First-principles data

We ran GGA-PBEsol on Zn_Sn in Rh₃Sn (#221) (1 out of 8) and found that its D(E) averaged from about 0.4 eV below to about 0.4 eV above EF is 1.086 states/eV per atom.